At the DFT (PBEsol) level, NbPd₅Si (Cmmm) shows a density of states N(E) averaged over approximately E_F ± 0.4 eV of 0.780 states/eV per atom.
At the r2SCAN+SOC level, Ta4VGe3 (C2/c) shows a density of states N(E) averaged over approximately E_F ± 0.4 eV of 0.481 states/eV per atom.
At the r2SCAN+SOC level, a gold atom occupying an aluminum lattice site in tetragonal AlPt₃ (P4/mbm) (site fraction 1/8) shows a density of states N(E) averaged over approximately E_F ± 0.4 eV of 0.652 states/eV per atom.
According to DFT (LDA), Li substituting for Ir in IrAl3 (P63/mmc) (5.56% Li) has a density of states N(E) averaged over approximately E_F ± 0.4 eV of 0.240 states/eV per atom.
According to hybrid DFT (HSE06), Ba4CoNi3Ga8 (Cm) has a density of states N(E) averaged over approximately E_F ± 0.4 eV of 0.496 states/eV per atom.
At the hybrid DFT (HSE06) level, AgAuGe₂La (I4̄m2) shows a density of states N(E) averaged over approximately E_F ± 0.4 eV of 0.214 states/eV per atom, a VRH shear modulus G of 49.00 GPa, a VRH Young's modulus of 125.0 GPa, a single-crystal elastic constant C11 of 155.2 GPa, a single-crystal elastic constant C12 of 46.48 GPa and a single-crystal elastic constant C13 of 71.91 GPa.
At the SOGGA level, a neutral Cu vacancy (next to 4 Ag and 8 Cu) in AgCu3 (P4/mmm) (32-atom cell) shows a density of states N(E) averaged over approximately E_F ± 0.4 eV of 0.292 states/eV per atom.
According to r2SCAN+rVV10, MnPd (P4/mmm) (remark: not the ground state) has a density of states N(E) averaged over approximately E_F ± 0.4 eV of 0.346 states/eV per atom, a spin polarization P close to the Fermi level of -26.76 % and a max. atomic spin moment m_s of 4.146 Bohr magnetons. Experiment gives MnPd (CuAuI type, P4/mmm) an ordered moment of 4.4 μB (for Mn, 298 K, neutron diffraction).
According to DFT (LDA), an arsenic atom occupying a selenium lattice site (site 4 of 6) in a sheet of PdSe₆WZr (site fraction 1/18) has a density of states N(E) averaged over approximately E_F ± 0.4 eV of 0.286 states/eV per atom.
According to BEEF-vdW, a neutral Rh vacancy in La2Rh3Ge (P63/mmc) (36-atom cell) has a density of states N(E) averaged over approximately E_F ± 0.4 eV of 0.687 states/eV per atom.
At the DFT (r2SCAN) level, a bismuth atom occupying a manganese lattice site (12-fold site) in Mn₄N (Pm3̄m) (dopant: Bi, 12.5%) shows a density of states N(E) averaged over approximately E_F ± 0.4 eV of 0.597 states/eV per atom, a spin polarization P close to the Fermi level of -2.83 %, a net spin magnetic moment per cell of 20.88 Bohr magnetons and a max. atomic spin moment m_s of 3.438 Bohr magnetons.
At the DFT (r2SCAN) level, a bismuth atom occupying a copper lattice site in CaCu₂O₃ (Pmmn) (site fraction 1/16) shows a density of states N(E) averaged over approximately E_F ± 0.4 eV of 0.296 states/eV per atom.
According to DFT (PBEsol), a mercury atom occupying a silver lattice site in AgAuCu₂Sn₂ (C2/c) (site fraction 1/6) has a density of states N(E) averaged over approximately E_F ± 0.4 eV of 0.333 states/eV per atom.
According to DFT (LDA), a germanium atom occupying a phosphorus lattice site in CaCuP (P6₃/mmc) (dopant: Ge, 25%) has a density of states N(E) averaged over approximately E_F ± 0.4 eV of 0.201 states/eV per atom.
According to DFT (PBEsol), CuInSc (P6₃/mmc) has a density of states N(E) averaged over approximately E_F ± 0.4 eV of 0.699 states/eV per atom.
According to DFT (PBEsol), a silicon atom occupying a gallium lattice site (next to 4 Cu, 4 Ga and 2 Pd) in Cu₃Ga₈Pd₂ (Cmmm) (site fraction 1/16) has a density of states N(E) averaged over approximately E_F ± 0.4 eV of 0.312 states/eV per atom.
At the DFT (r2SCAN) level, Ti5MoCo4 (P4/mmm) shows a density of states N(E) averaged over approximately E_F ± 0.4 eV of 1.017 states/eV per atom.
According to DFT (PBEsol), a neutral Pt-on-Hf antisite in Hf2MoPt (P4/mmm) (32-atom cell) has a density of states N(E) averaged over approximately E_F ± 0.4 eV of 0.711 states/eV per atom.
At the DFT (r2SCAN) level, an iron atom occupying an aluminum lattice site in Al₂La₆NO (Fm3̄m) (site fraction 1/8) (remark: doubtful: the run may have ended in a false, metastable or unconverged electronic or spin state) shows a density of states N(E) averaged over approximately E_F ± 0.4 eV of 0.646 states/eV per atom, a spin polarization P close to the Fermi level of -8.23 %, a net spin magnetic moment per cell of 1.759 Bohr magnetons and a max. atomic spin moment m_s of 3.349 Bohr magnetons.
At the r2SCAN+D3(BJ)-ATM level, a titanium atom occupying a hafnium lattice site in HfSTe₇Zr₃ (P3m1) (site fraction 1/4) shows a density of states N(E) averaged over approximately E_F ± 0.4 eV of 0.239 states/eV per atom.
According to mBEEF, a magnesium atom occupying a silver lattice site in AgPt₆Sn (P4/mmm) (site fraction 1/4) has a density of states N(E) averaged over approximately E_F ± 0.4 eV of 0.778 states/eV per atom.
At the WC level, C16 Al₂Cu shows a density of states N(E) averaged over approximately E_F ± 0.4 eV of 0.337 states/eV per atom.
According to DFT (LDA), a neutral vacancy on the arsenic sublattice (next to 4 Ga) in Al₃As₂Ga₅N₆ (P3m1) (48-site supercell) has a density of states N(E) averaged over approximately E_F ± 0.4 eV of 0.085 states/eV per atom.
According to optB88-vdW, Cu substituting for Mn in YMnCrSi2 (I-4m2) (1 in 5) has a density of states N(E) averaged over approximately E_F ± 0.4 eV of 0.699 states/eV per atom, a spin polarization P close to the Fermi level of 0.27 %, a net spin magnetic moment per cell of 1.749 Bohr magnetons and a max. atomic spin moment m_s of 2.614 Bohr magnetons.